| Formula | System | Functional | Remark | Stable charge across the gap of Ge [e] |
|---|---|---|---|---|
| regular Ge-Ge bond decorated with 2 F near the Ge(001)/nitrided GeO2 interface | 1.1 Å on the germanium side of interface no. 2 | TASK | one site in one model; shallow levels aren't counted | 0.00 |
| interstitial O near the interface of Al2O3 on Ge(001) | 1.5 Å into the Ge from interface 2, the lower (001) face of Ge against Al2O3, bonded to 2 Ge at charge 0, bonded to 1 Al + 2 Ge at charge -2 | r2SCAN | one site in one model; shallow levels aren't counted | 0.00 |